Relaxed structures from a DFT study of Au on Nb's site at the 1/2⟨111⟩ screw dislocation in Nb (Im-3m)

They can include metastable forms and reference structures, such as a clean host or a free molecule. Learned potentials proposed many of the starting structures, and made any amorphous part.

The defect in the perfect supercell (AuNb215), relaxed in PBEsol with the first 36 atoms held:
216
Lattice="21.3781 0 -0.9448 12.0252 20.8283 0 0 0 8.5031" pbc="T T T"
Nb 8.017 9.257 0
Nb 12.025 11.571 0
Nb 24.05 13.886 0
Nb 20.042 16.2 0
Nb 10.689 9.257 0.945
Nb 6.681 11.571 0.945
Nb 18.706 13.886 0.945
Nb 22.714 16.2 0.945
Nb 9.353 6.943 1.89
Nb 9.353 11.571 1.89
Nb 21.378 13.886 1.89
Nb 21.378 18.514 1.89
Nb 8.017 9.257 2.834
Nb 12.025 11.571 2.834
Nb 24.05 13.886 2.834
Nb 20.042 16.2 2.834
Nb 10.689 9.257 3.779
Nb 6.681 11.571 3.779
Nb 18.706 13.886 3.779
Nb 22.714 16.2 3.779
Nb 9.353 6.943 4.724
Nb 9.353 11.571 4.724
Nb 21.378 13.886 4.724
Nb 21.378 18.514 4.724
Nb 8.017 9.257 5.669
Nb 12.025 11.571 5.669
Nb 24.05 13.886 5.669
Nb 20.042 16.2 5.669
Nb 10.689 9.257 6.614
Nb 6.681 11.571 6.614
Nb 18.706 13.886 6.614
Nb 22.714 16.2 6.614
Nb 9.353 6.943 7.558
Nb 9.353 11.571 7.558
Nb 21.378 13.886 7.558
Nb 21.378 18.514 7.558
Nb 8.014 0.001 -0.001
Nb 16.041 0.004 0
Nb 3.99 2.316 -0.002
Nb 12.029 2.314 0.008
Au 20.042 2.314 0
Nb 8.014 4.629 0
Nb 16.041 4.625 -0.001
Nb 24.042 4.624 -0.001
Nb 12.027 6.941 0.002
Nb 20.043 6.933 -0.001
Nb 16.035 9.256 -0.006
Nb 24.049 9.257 0.004
Nb 20.043 11.569 0
Nb 8.019 13.886 0.001
Nb 16.033 13.885 -0.002
Nb 12.025 16.201 -0.001
Nb 28.06 16.2 -0.004
Nb 16.031 18.515 -0.002
Nb 24.052 18.515 0.001
Nb 32.067 18.524 -0.001
Nb 2.665 0.004 0.945
Nb 10.691 0 0.944
Nb 6.677 2.314 0.937
Nb 14.716 2.313 0.946
Nb 10.692 4.628 0.945
Nb 6.678 6.941 0.944
Nb 14.7 6.942 0.946
Nb 22.706 6.929 0.942
Nb 18.706 9.256 0.946
Nb 14.698 11.572 0.947
Nb 22.712 11.571 0.944
Nb 10.688 13.888 0.945
Nb 26.723 13.886 0.946
Nb 18.704 18.517 0.943
Nb 26.723 18.515 0.947
Nb 18.689 4.66 0.957
Nb 14.695 16.201 0.95
Nb 30.712 20.799 0.963
Nb 5.343 0.001 1.889
Nb 13.366 0 1.89
Nb 21.37 0.014 1.877
Nb 1.37 2.312 1.904
Nb 9.357 2.315 1.89
Nb 17.389 2.314 1.878
Nb 5.343 4.628 1.887
Nb 13.367 4.627 1.89
Nb 21.369 4.613 1.876
Nb 17.362 6.958 1.898
Nb 5.344 9.255 1.889
Nb 13.361 9.257 1.888
Nb 21.377 9.254 1.888
Nb 17.371 11.573 1.889
Nb 25.385 11.57 1.888
Nb 13.358 13.886 1.889
Nb 9.354 16.201 1.89
Nb 17.369 16.203 1.89
Nb 25.385 16.2 1.889
Nb 13.353 18.528 1.888
Nb 29.388 18.498 1.898
Nb 8.019 0 2.832
Nb 16.046 0.007 2.83
Nb 4.026 2.314 2.839
Nb 12.029 2.313 2.834
Nb 20.042 2.312 2.847
Nb 8.019 4.629 2.834
Nb 16.047 4.618 2.829
Nb 24.037 4.622 2.827
Nb 4.005 6.939 2.832
Nb 12.029 6.942 2.836
Nb 20.043 6.929 2.828
Nb 16.034 9.257 2.831
Nb 24.048 9.254 2.832
Nb 20.042 11.57 2.834
Nb 8.016 13.884 2.835
Nb 16.032 13.889 2.835
Nb 12.023 16.204 2.833
Nb 28.06 16.202 2.835
Nb 16.031 18.517 2.832
Nb 24.054 18.514 2.835
Nb 32.07 18.527 2.829
Nb 2.66 0.005 3.773
Nb 10.689 -0.001 3.779
Nb 18.713 0.008 3.789
Nb 6.681 2.315 3.776
Nb 14.689 2.312 3.788
Nb 22.704 2.314 3.786
Nb 10.69 4.629 3.779
Nb 18.711 4.62 3.787
Nb 6.679 6.941 3.779
Nb 14.699 6.938 3.782
Nb 22.719 6.95 3.784
Nb 18.71 9.255 3.78
Nb 14.696 11.575 3.781
Nb 22.714 11.572 3.777
Nb 10.687 13.888 3.779
Nb 26.722 13.883 3.779
Nb 14.697 16.203 3.778
Nb 18.704 18.517 3.779
Nb 26.724 18.518 3.784
Nb 5.338 0 4.724
Nb 13.368 -0.001 4.723
Nb 21.373 0.009 4.714
Nb 9.353 2.314 4.724
Nb 17.38 2.314 4.715
Nb 5.338 4.63 4.724
Nb 13.367 4.629 4.723
Nb 21.37 4.62 4.713
Nb 17.365 6.952 4.715
Nb 5.345 9.257 4.722
Nb 13.361 9.257 4.724
Nb 21.373 9.255 4.72
Nb 17.371 11.571 4.725
Nb 25.387 11.574 4.724
Nb 13.36 13.886 4.723
Nb 9.358 16.202 4.727
Nb 17.37 16.2 4.723
Nb 25.386 16.2 4.726
Nb 13.366 18.505 4.732
Nb 29.39 18.507 4.718
Nb 8.017 0 5.669
Nb 16.047 0.006 5.675
Nb 4.017 2.316 5.659
Nb 12.025 2.314 5.672
Nb 20.041 2.316 5.655
Nb 8.017 4.63 5.669
Nb 16.046 4.624 5.674
Nb 24.037 4.621 5.673
Nb 4.007 6.939 5.663
Nb 12.027 6.94 5.669
Nb 20.039 6.93 5.674
Nb 16.034 9.254 5.669
Nb 24.049 9.254 5.668
Nb 20.044 11.569 5.669
Nb 8.017 13.885 5.67
Nb 16.035 13.882 5.667
Nb 12.021 16.202 5.667
Nb 28.062 16.203 5.671
Nb 16.032 18.518 5.665
Nb 24.052 18.516 5.669
Nb 32.066 18.528 5.675
Nb 2.659 0.011 6.617
Nb 10.687 0 6.614
Nb 18.715 0.015 6.626
Nb 6.678 2.315 6.613
Nb 14.68 2.314 6.608
Nb 22.695 2.314 6.624
Nb 10.687 4.629 6.615
Nb 18.714 4.615 6.625
Nb 6.677 6.943 6.612
Nb 14.7 6.94 6.615
Nb 22.721 6.959 6.605
Nb 18.708 9.253 6.614
Nb 14.699 11.568 6.613
Nb 22.715 11.573 6.613
Nb 10.689 13.887 6.614
Nb 26.724 13.887 6.615
Nb 14.696 16.2 6.616
Nb 18.702 18.515 6.612
Nb 26.726 18.517 6.615
Nb 17.335 2.316 7.542
Nb 21.397 4.657 7.539
Nb 13.369 18.499 7.549
Nb 5.339 0.002 7.558
Nb 13.363 0.001 7.56
Nb 9.35 2.314 7.558
Nb 5.339 4.628 7.557
Nb 13.363 4.628 7.559
Nb 17.378 6.929 7.559
Nb 5.346 9.257 7.558
Nb 13.362 9.254 7.558
Nb 21.377 9.256 7.557
Nb 17.372 11.571 7.559
Nb 25.387 11.571 7.557
Nb 13.36 13.884 7.559
Nb 9.354 16.203 7.56
Nb 17.369 16.2 7.56
Nb 25.387 16.202 7.559
Nb 29.403 18.528 7.56
Nb 4.008 6.942 8.501
Nb 12.043 20.797 8.489
